DFT results

ZnAg$_{2}$Au (space group P4/mmm) / HISS / lowest q = 0 optical phonon frequency ν$_{opt}$ (minus sign if imaginary) 86.11 cm-1